With r2SCAN, we obtain for a (001)-oriented Ti₄NbOs surface in C2/m a work function of 3.6 eV.
With r2SCAN, we obtain for a (100)-oriented HfZrC₂ surface in Fd3̄m a work function of 4.1 eV.
With r2SCAN, we obtain for a (210)-oriented LaPd₂Pb surface in Fm3̄m a work function of 3.2 eV.
With r2SCAN, we obtain for the (114) surface of CaPd6Ag in P4/mmm a work function of 4.3 eV.
Calculations on a (131)-oriented ScWB₃ surface in Cmcm with r2SCAN yield a work function of 4.2 eV.
Calculations on a (101)-oriented RbMnZnAs₂ surface in Pnma with r2SCAN yield a work function of 3.6 eV.
Calculations on a (001)-oriented Li₂Ta₅Ru₃Ir₃Al₂Sn₃ surface in C2 with r2SCAN yield a work function of 4.3 eV.
Calculations on a (110)-oriented NbCoCuIn surface in F4̄3m with r2SCAN yield a work function of 4.7 eV.